RbNiRhS3 (rubidium nickel rhodium sulfide) [P21/m] by r2SCAN → electron mass (along b) 4.3 m_e, electron mass (at 12° from [101]) 20 m_e
LiAg2IBr6 [P1] by r²SCAN+rVV10 → electron mass (along [1−11]) 0.47 m_e, electron mass (at 9° from [110]) 3.5 m_e, electron mass (at 16° from [1−1−1]) 16 m_e
TlPHS3 [C2/m] by r2SCAN → electron mass (along b) 0.31 m_e, electron mass (along a) 0.37 m_e, electron mass (normal to the ab plane) 1.9 m_e
TlPm(SeO3)2 [C2/c] by r2SCAN → electron mass (at 6° from the normal to the bc plane) 1.1 m_e, electron mass (along b) 1.1 m_e, electron mass (at 6° from c) 2.4 m_e